crystal & symmetry & case & method & remark & result \\
\hline
theta-Al₂O₃ & - & Si–Si defect pair (Si_Al–Si_Al), charge +1, spin 1/2, on the Al site with 4 O at a mean 1.77 Å and the Al site with 4 O at a mean 1.77 Å, about Cs symmetry, nucleus: Al with 6 O at 1.85 to 1.99 Å, 3.28 Å from the atom with the most spin, mean of 2 alike & DD-PBE0 on HSE06 geometries & this charge is never the stable one & aluminum-27 nuclear quadrupole coupling eQV_zz/h 4.24 MHz; N↑ − N↓ in the atom's Voronoi cell 0.007 electrons \\
InGaZnO₄ in the amorphous state & - & one N2 molecule, at one cell's bottleneck, in a ring of 4 Ga, 1 In, 1 Zn and 6 O atoms, centred 1.24 Å from the nearest atom of the undisturbed glass, closest contact N to O 2.04 Å & transition-state theory on r²SCAN+rVV10 & not checked against measurements; a learned potential made the glass; bonds of the glass change; a lower path may be missing; uncertain by an order of magnitude or more; a real film may be far more permeable & log10 of that cell's dilute-gas permeability in mol/(m s Pa) at 25 °C -87.8; log10 of that cell's dilute-gas permeability in mol/(m s Pa) at 200 °C -60.9; log10 of that cell's dilute-gas permeability in mol/(m s Pa) at 400 °C -47.2 \\
dissociative electron attachment to gas-phase TaCl₄(NH₂) yielding Cl⁻ and TaCl₃(NH₂) & - & - & CCSD(T)//ωB97X-D3(BJ) & not checked against measurements & 0 K thermochemical threshold energy 0.41 eV \\
aqueous complexation reaction [Ir(H₂O)₆]³⁺ + C₃H₃N₂⁻ = [Ir(C₃H₄N₂)(OH)(H₂O)₄]²⁺ + H₂O & - & ligand, in any protonation state: imidazole & DLPNO-CCSD(T)/CBS//B3LYP-D4 plus ωB97M-V/SMD solvation with no outer waters & the same calculation in ωB97M-V/SMD missed its lab check; the method's mean absolute error on like measurements is 9.5 log units & log K for binding at 25 °C 36.3 \\
ZrSi₂ & Cmcm & Pt diffusing by the vacancy mechanism, on Zr's site, paired with a vacancy of Zr, axes c < a < b & RPBE on r²SCAN geometries & not checked against measurements; the host rearranges differently round the pair and the lone vacancy & solute–vacancy binding energy (positive = attractive) 0.06 eV \\
germanium (space group Fd-3m) substitutionally doped with sulfur to 3.4×10²⁰ atoms/cm³ (0.781 atomic percent) & - & periodic array of neutral dopants, at the undoped r2SCAN lattice, no spin-orbit coupling, conduction band edge taken at L & TASK on r²SCAN geometries & not checked against measurements; its carriers are neither clearly free nor bound & host-core-aligned shift of the valence band maximum (VBM) with doping -0.058 eV; spectral weight retained by the valence band edge 97 %; S contribution to the valence band maximum 0.8 %; E_C(doped) − E_C(undoped) with the host cores aligned -0.092 eV; Bloch character retained by the conduction band edge 88 %; proportion of the CBM wavefunction residing on S 1.6 % \\
GaAs & - & Sn-for-As substitution, net spin 1 μB at charge 0 and 0 μB at charge -1 & HISS + one-dimensional multiphonon theory with HSE06 coupling & from an extrapolated curve; near or past the s-wave limit, so it only shows fast capture; such values missed their lab check badly, and real capture can be far faster & direct nonradiative multiphonon hole capture cross section at T = 300 K, initial charge state -1 2e-13 cm² \\
clean Ge(001)-(2×1) surface & - & reaction AsH2C(CH3)3(g) → AsHC(CH3)3* + H* (dissociative adsorption; AsHC(CH3)3 goes to the Ge atom and H to the Sn atom) at neighbouring atoms of two dimers in one row (bare Ge and bare Sn), 2.56 nm² cell & RPBE//r²SCAN+rVV10 & not checked against measurements & energy of adsorption before reaction, with negative values for bound states -0.22 eV; E(product) − E(separated reactants) -0.09 eV \\
gas-phase ion-pair formation e⁻ + Fe(CO)4(NCMe) → Fe(CO)3(NCMe)⁻ (rearranged) + CO⁺ + e⁻ & - & NCMe: acetonitrile & r²SCAN-D4//ωB97X-D3(BJ) & not checked against measurements; the double hybrid and the other functionals disagree & 0 K thermochemical threshold energy 13.23 eV \\
a single Ta adatom on Pt(111) under 3% of biaxial compression & - & - & DFT-PBEsol & the same calculation in r2SCAN+rVV10 missed its lab check on metal adatoms & ΔE_ads from the free atom (negative = exothermic) -8.370 eV \\
MoO₂F₂(ads) → MoOF₂(ads) + O(ads) on Mo(110) at a NH precoverage of 10.7 nm⁻² & - & 1.12 nm² cell & harmonic transition-state theory on r²SCAN+rVV10//rev-vdW-DF2 & the same calculation in rev-vdW-DF2 missed its lab check on clean surfaces' barriers; the barrier may be too high, as the path starts above the reactants' lowest state; the saddle has no imaginary mode on a rigid slab; the layer rearranges into a higher form than its reference, and a lower one may exist; the saddle is mainly another motion than the bond's breaking; may be too fast, as any rise to the separated fragments isn't counted & decadic logarithm of the reactive sticking coefficient at 300 °C in the absence of blocking by the layer 0.0 \\
β-Si₃N₄(0001), bare and reconstructed & - & one impact of a neutral 25 eV Br atom, incident along the normal, on a line that passes 1.78 Å from N 0.8 Å below the top and 0.46 Å from Si 1.9 Å below the top, slab at 0 K, depths below the host's highest atom, negative above it & r²SCAN molecular dynamics & one trajectory, not a mean & nearest-neighbor distance d_NN of the projectile at 54.4 fs 2.18 angstrom; nearest-neighbor distance d_NN of the projectile at 95.7 fs 2.42 angstrom; nearest-neighbor distance d_NN of the projectile at 193.9 fs 2.82 angstrom; nearest-neighbor distance d_NN of the projectile at 309.4 fs 2.14 angstrom; nearest-neighbor distance d_NN of the projectile at 443.6 fs 2.31 angstrom; nearest-neighbor distance d_NN of the projectile at 575.5 fs 2.34 angstrom \\
Al(111) with no preadsorbed species & - & band of the skeletal bend at CH bonded to two C (mixed with the skeletal bend at CH bonded to Al and two C; the lower in wavenumber of 2 such; one mode per cell) at the reacting site after the step RuCp2 → Ru(C5H5)* + C5H5*, 1.1 nm² cell & DFT-PBEsol & not checked against measurements; the product may have lower forms & absolute IR intensity A per cell (E-field perpendicular to the surface) 0.1 km/mol \\
hydroxylated m-ZrO₂(1̄11) surface at a bridging OH coverage of 4.5 nm⁻² & - & band of the symmetric Hf-O stretch of O bonded to Hf and Zr (mixed with the Zr-O stretch of O bonded to Hf and Zr; antisymmetric Zr-O stretch of O bonded to Hf and three Zr; one mode per cell) at the reacting site after the step O-H* + O-HfCl3* → (O)2HfCl2* + HCl (earlier: HfCl4 binds at O-H and loses Cl as HCl), 1.3 nm² cell & rev-vdW-DF2 & not checked against measurements; the product may have lower forms & absolute IR intensity A per cell (E-field perpendicular to the surface) 2.2 km/mol \\
AlN & P6₃mc & Ti_Al at the perfect basal screw dislocation, Burgers vector 1/3⟨11-20⟩, line along ⟨11-20⟩, core structure: shuffle set, in the middle of a six-membered ring, one defect per 12.4 Å of line & dielectric-dependent r²SCAN hybrid on r²SCAN geometries & the same calculation in r2SCAN missed its lab check in Si & defect–dislocation binding energy for q = +1, positive for attraction 0.68 eV \\
one Re atom on a substrate-free 1H-WSe₂ single layer with an isolated Se vacancy in the upper atomic plane of Se & - & where it lands from above & r²SCAN+rVV10 & - & electrons lost by Re according to Bader charge analysis 0.01 e; atomic moment of rhenium by Hirshfeld analysis 2.44 Bohr magnetons; total spin moment of the cell 3 Bohr magnetons; nearest-neighbour Re–W distance 2.59 angstrom \\
(101) surface of α-cristobalite SiO₂ with 4.9 Q³ silanols/nm² & - & gain peak (mostly the O-H stretch of OH bonded to Hf; the lower in wavenumber of 2 such) in the infrared difference spectrum (after less before, reacting groups only, field normal to the surface, 20 cm-1 line width) of the step O-HfCl(OH)2* + H2O → O-Hf(OH)3* + HCl (earlier: HfCl4 binds at O-H and loses Cl as HCl, then H2O replaces the grafted group's Cl with OH, releasing HCl (twice)), 1.6 nm² cell & r²SCAN+rVV10 & such values missed their lab check in r2SCAN+rVV10; the product may have lower forms & ω_harm 3815 1/cm \\
H-covered InN(000-1) & - & reaction GaCl3(g) + H* → GaCl2* + HCl(g) (exchange with a surface group; the molecule's Cl atom bonds to the surface group's H atom, and the rest of the molecule stays on the surface) at a surface N atom, H on three top atoms in four, 1.30 nm² cell & r²SCAN+rVV10 & not checked against measurements & energy of adsorption before reaction, with negative values for bound states -3.52 eV; energy change on going from the separated reactants to the separated products -0.26 eV; reaction energy excluding product desorption (separated reactants to adsorbed products) -0.68 eV; desorption energy of the gaseous product 0.41 eV \\
H-terminated Si(110) (apart from the reaction site) & - & band of the Si-Si stretch of SiH3 bonded to Si (mixed with the Si-Si stretch of SiH2 bonded to two Si; motion of the slab's own bonds; one mode per cell) at the reacting site before the step Si2H5* → SiH* + SiH4(g) (at two bonded surface atoms (Si-Si2H5 and Si-H)), 1.3 nm² cell & r²SCAN+rVV10 & less sure, as it couples to atoms that were held & ω_harm 410 1/cm \\
ZrN & Fm3̄m & random distribution of S on the N sublattice, 12.0 per 100 lattice sites, or 24% of the N sites & r²SCAN on PBEsol geometries & - & estimated relative weight of Zr states in the Fermi-level PDOS 85 %; estimated relative weight of N states in the Fermi-level PDOS 12 %; estimated relative weight of S states in the Fermi-level PDOS 3 % \\
near-interfacial nitrogen vacancy in the Al₂SiO₅/GaN(0001) system & - & 3.5 Å into the GaN from interface 2, the N face, (000-1), of GaN against Al2SiO5, at a site bonded to 4 Ga & TASK & one site in one model; not converged with the cell's size; an unsure charge correction; the same calculation in HSE06 missed its lab check & E_t − E_v (+3/+1), GaN 0.84 eV \\
bare Cu(111) & - & band of the symmetric Mo-O stretch of O bonded to Cu and Mo (one mode per cell) at the reacting site after the step MoO2Cl2 → MoO2Cl* + Cl*, 0.9 nm² cell & rev-vdW-DF2 & not checked against measurements; the product may have lower forms & absolute IR intensity A per cell (E-field perpendicular to the surface) 3.7 km/mol \\
layered hexagonal phase of GaN with an indium cation fraction of 16.7%, constrained to stay flat & - & clamped to the wurtzite phase's (0001) plane at +3% biaxial strain, one quasi-random Ga40In8N48 cell & DFT-r2SCAN & not checked against measurements & cell parameter a 3.341 angstrom; lattice parameter c 4.899 angstrom \\
gaseous SiCl2(NHMe2) & - & name: dichloro(dimethylamine)silicon & G0W0@ωB97X-D3(BJ)//ωB97X-D3(BJ) & - & electron binding energy of occupied level 13, numbered downward from the highest with degenerate levels taken together 18.6 eV \\